DFT results

At the r2SCAN meta-GGA level, AgIn₂S₃I (space group Cm, #8) shows an effective mass of electrons of 0.21 m_0.
According to DFT (PBEsol), magnesium hexafluorotitanate (space group Fm3̄m, #225) (remark: doubtful) has an effective mass of electrons of 5.75 m_0.
According to BEEF-vdW, MgCd₄S₅ (space group I4̄m2, #119) has an effective mass of electrons of 0.17 m_0.
At the HSE06 hybrid DFT level, CuHg₂GaSe₄ (space group I4̄2m, #121) shows an effective mass of electrons of 0.05 m_0.
At the r2SCAN+D3(BJ)-ATM level, Fr₂PI₃Br₂ (space group Cm, #8) (remark: doubtful) shows an effective mass of electrons of 0.62 m_0.
According to r2SCAN meta-GGA, La2Zn2AsSbO2 (space group P4mm) has an effective mass of electrons of 0.20 m_0.
At the r2SCAN meta-GGA level, MgZnSc₄O₈ (space group R3m, #160) shows an effective mass of electrons of 1.06 m_0.
At the DFT (PBEsol) level, cadmium cyanamide (space group I4̄m2, #119) shows an effective mass of electrons of 0.73 m_0.
At the DFT (PBEsol) level, Rb₂Li₂Cd₂Se₃S (space group C2, #5) shows an effective mass of electrons of 0.19 m_0.
At the GAM level, BeHgMnTe3 (space group Imm2) (remark: not the ground state) shows an effective mass of electrons of 0.06 m_0.
At the r2SCAN meta-GGA level, KGaGe (space group P6₃/mmc, #194) shows an effective mass of electrons of 0.34 m_0.
According to DFT-LDA, Rb₂InAlS₄ (space group P2/m, #10) has an effective mass of electrons of 0.34 m_0.
At the DFT (PBEsol) level, LuInF4 (space group C2/c) shows an effective mass of electrons of 0.53 m_0.
At the DFT-LDA level, InAl2Te3 (space group C2/m) shows an effective mass of electrons of 0.23 m_0.
According to r2SCAN+D4, Hg₂Mg₄S₃Se₃ (space group P3m1, #156) has an effective mass of electrons of 0.16 m_0.
According to r2SCAN meta-GGA, Ca₄AsSe₂Cl (space group I4/mmm, #139) (remark: doubtful) has an effective mass of electrons of 0.42 m_0.